DFT results

formula, symmetry, system, method, remark, result
gaseous 1-dimethylamino-2-propanol (Hdmap), -, "C atom (bonded to 2 H, N and C), free molecule", r2SCAN on r2SCAN+rVV10 geometries, -, "atoms-in-molecules (AIM) charge on C in the ground state 0.37 e; C Bader charge (core-hole state, incl. hole charge) -0.74 e"
supported Ta_5 cluster on bare β-phase Mo2N(001), -, -, PBEsol, "the same calculation in r2SCAN+rVV10 missed its lab check; reactions weren't searched for, so a lower one may exist", energy of the configuration with broken surface bonds relative to the lowest-energy intact one -0.24 eV
SiO2, P3121, "low-quartz structure, shear plane (11-20), shear direction [0001], all other stresses zero", r2SCAN, "this method missed its lab check; the functionals may not fail in the same way; the indices depend on the axes' setting, which may be turned 180° about c from the usual one", theoretical shear strength at the first true-stress peak 4.26 GPa; theoretical strength as a fraction of the shear modulus (τth/μ) 0.085
Ir, Fm-3m, "cleavage on the (100) plane, cut between atomic planes 1.92 Å apart", r2SCAN, -, cohesive stress at a rigid separation of 1.05 Å 34.2 GPa; cohesive stress at a rigid separation of 1.4 Å 22.9 GPa; cohesive stress at a rigid separation of 1.9 Å 11.6 GPa; cohesive stress at a rigid separation of 2.6 Å 3.96 GPa; cohesive stress at a rigid separation of 3.6 Å 0.78 GPa
amorphous In-Ga-Zn-O (In:Ga:Zn = 2:1:2), -, "In atom (neighbours O at 2.06, 2.11, 2.27 and 2.46 Å; H at 1.70 Å; nearest metal Ga at 3.28 Å; 1.7 Å from the defect) at an O vacancy holding one H (charge -1; as H on metal; the missing O was bonded to 3 In and 1 Ga; nearest metals Ga at 1.6 Å, In at 2.2 Å, In at 2.4 Å, In at 2.5 Å and Ga at 3.4 Å)", HSE06 on r2SCAN geometries, "such values missed their lab check, which had only other elements; a learned potential made the glass; it may ionize in a larger cell; metals trap two of the electrons, and in HSE06 such forms are almost never as stable as charge +1; includes a lasting rearrangement of the glass", ¹¹⁵In quadrupolar coupling constant C_Q -523 MHz; ηQ 0.50
hydrolytic breaking of the Si-Si bond by aqueous acid (H3O⁺) in silicon modeled as the cluster Si(OH)3-SiH3, -, "associative pathway, 3 additional explicit waters, etchant concentration 1 mol/L", r2SCAN-D4/SMD//B3LYP-D4, "this method missed its lab check; probably too high, as the hydronium must stay beside the bond", "reactant-complex free energy at 25 °C, referenced to the free reactants 22.2 kJ mol⁻¹; Gibbs free energy difference ΔG at 25 °C of transition state 1 (Si-O formation accompanied by H transfer) with respect to the sum of the isolated reactants 79.7 kJ mol⁻¹; Gibbs free energy of the intermediate (adduct) relative to the separated reactants at 25 °C 75.0 kJ mol⁻¹; TS2 free energy relative to the sum of the isolated reactants (Si-Si breaking, transfer of 3 H, T = 25 °C) 135.2 kJ mol⁻¹; Gibbs energy ΔG of the post-reactive complex relative to the reactants at infinite separation (25 °C) -68.4 kJ mol⁻¹"
amorphous form of Ga2O3, -, "Ga atom (bonded to 5 O at 1.91 to 1.93 Å), quenched structure 2, no defects", r2SCAN with semicore states, such values missed their lab check; a learned potential made the glass, C_Q (e²qQ/h) of ⁷¹Ga 16.6 MHz
Ti, P63/mmc, "randomly placed interstitial B atoms, 6.2 per 100 lattice sites", PBEsol, -, "RMS atomic displacement from lattice sites 0.20 Å; largest principal strain against the perfect crystal at equal volume (in any cell, uncertain by up to 2 points) 1.0 %; mean number of titanium neighbours around an interstitial 6.1"
GeCl(OH)⁺ + OH + 2e⁻ channel in electron ionization of gas-phase GeCl(OH)2, -, -, CCSD(T)//ωB97X-D3(BJ), not checked against measurements, thermochemical threshold Eth(0 K) 12.14 eV
bixbyite In2O3, -, "Ru_In center, 8a site, 6-fold coordinated by O, average neighbour distance 2.18 Å, with elemental reservoirs", HSE06, a hybrid suits this metal reservoir poorly; not checked against measurements, E_form (EF at midgap) 0.88 eV; thermodynamically stable charge state at EF = E_VBM + Eg/2 2 e; E_form at the VBM (q = +3) -1.73 eV; E_form at the VBM (q = +2) -1.73 eV; E_form at the VBM (q = +1) -0.40 eV; E_form at the VBM (q = 0) 2.00 eV
wurtzite GaN, P63mc, "B on Ga's site next to a vacancy of Ga, charge -2, spin 1/2, about C1 symmetry, nucleus: Ga with 4 N at 1.93 to 2.00 Å, 2.0 Å from the atom with the most spin", DD-PBE0 on HSE06 geometries, -, net spin within the atom's Voronoi cell -0.004 electrons
single Al atom on freestanding GaSe monolayer with one Se vacancy in the top Se layer, -, -, r2SCAN+rVV10, this method missed its lab check; a lower state that displaces an atom of the sheet isn't counted, depth of the deepest binding site below the free-atom energy (positive if bound) 2.90 eV; energy at the most stable site relative to bulk Al 0.83 eV; energy relative to an adatom on the pristine sheet at its deepest site -2.11 eV